r²SCAN, against HSE06's band edges predicts that an interstitial cobalt atom in monoclinic Bi$_{10}$Mo$_3$O$_{24}$ [C2] has an E$_C$ − E$_D$ of 0.98 eV, an acceptor level above the VBM of 3.26 eV and a deepest defect transition level, from the nearer of the VBM and CBM of 1.54 eV. r²SCAN, against HSE06's band edges predicts that an interstitial nickel atom in triclinic Ga$_7$AlO$_{12}$ [P-1] has an E$_C$ − E$_D$ of 0.93 eV and a deepest defect transition level, from the nearer of the VBM and CBM of 1.95 eV. a hydrogen-like model (on r²SCAN's band mass) gives interstitial Mg in InAlN2 [Pmc21] (remark: a hydrogen-like estimate) an E$_C$ − E$_D$ of 0.03 eV and a deepest defect transition level, from the nearer of the VBM and CBM of 0.11 eV. r²SCAN, against HSE06's band edges predicts that an interstitial cadmium atom in monoclinic Ba$_6$Ge$_2$O [P2$_1$/c] has an E$_C$ − E$_D$ of 0.33 eV and a deepest defect transition level, from the nearer of the VBM and CBM of 0.02 eV.